First-principles data

According to hybrid DFT (HSE06), neutral antisite Ir on the Y sublattice (Ir(Y)) in Y2Ir3Ga in #166 (48-atom supercell) has a DOS within ~0.4 eV of EF of 0.482 states/eV per atom.

According to DFT-PBEsol, a neutral Hf-on-Ti antisite (14-fold site) in HfTi4N in P-1 (36-atom cell) has a DOS within ~0.4 eV of EF of 0.927 states/eV per atom.

At the DFT (LDA) level, MoGeO4 in #109 (remark: doubtful: it includes the strain energy of another functional's geometry) shows a formation enthalpy of -2.03 eV per atom.

At the hybrid DFT (HSE06) level, a neutral vacancy on the Sn sublattice (V(Sn)) (site 3 of 3) in Sn3Ge5Se2Te6 in #8 (48-atom simulation cell, with respect to the elemental phases) (remark: doubtful: it includes the strain energy of another functional's geometry) shows an energy of formation of 0.82 eV.

According to DFT-PBEsol, neutral antisite Zn on the vanadium sublattice (Zn(V)) in VZn7 in #225 (32-atom host supercell, V-rich regime) (remark: doubtful) has an energy of formation of 0.82 eV.

According to hybrid DFT (HSE06), a neutral H interstitial in W3MoS3Te5 in P1 (24-atom cell) has a calculated largest Eg near the Fermi energy of 0.470 eV and a calculated energy separation between the highest filled and lowest empty states of 0.000 eV.

According to DFT (r2SCAN), a (10-10)-oriented Mg4Rh2Ag3 surface in #164 (11.5 Å thick film) has an average distance from each atom to its closest neighbor of 2.662 Å, a slab thickness d between the centres of the outermost atoms of 10.48 Å and a minimum distance between any two atoms of 2.512 Å.

According to DFT (r2SCAN), substitutional Re on the Mo site (Re(Mo)) in MoCoGa in #216 (1 in every 8 substituted) has a calculated energy separation between the highest filled and lowest empty states of 0.000 eV.

According to r2SCAN+rVV10, Hf2CrMn3 in #166 (remark: doubtful) has a DOS within ~0.4 eV of EF of 0.674 states/eV per atom, a spin polarization ratio near the Fermi energy of -3.49 % and a largest single-site spin moment (m_max) of 2.745 μB.

According to DFT (r2SCAN), a neutral Ti-on-Ga antisite in HfTiZnGa in I-4m2 (32-atom cell) has a DOS within ~0.4 eV of EF of 0.802 states/eV per atom.

According to r2SCAN+SOC, ZrW4Mo5 in #123 has a V/N of 16.3 Å³ per atom.

At the DFT-PBEsol level, V6MoWMn8 in #69 shows a formation enthalpy of -0.21 eV per atom.